First-principles data

ordered Zr0.5Ti0.5SnS4 (C2/m), -3.6% biaxial strain in the (001) plane; r2SCAN; energy difference ΔE with respect to the unstrained lattice 22.35 meV per atom; mean in-plane stress (negative in compression) -4.560 GPa